Calculated properties

With MACE-MPA-0 (machine-learned potential), we obtain for CaRh2O6 (P-31m, trigonal) an elastic stiffness coefficient c44 of 31.00 GPa, a VRH Poisson's ratio of 0.323, a v_L (polycrystal) of 5.458 km/s, a transverse elastic wave velocity in the polycrystal of 2.792 km/s and a Debye temperature Θ_D from the average sound velocity of 393.7 K.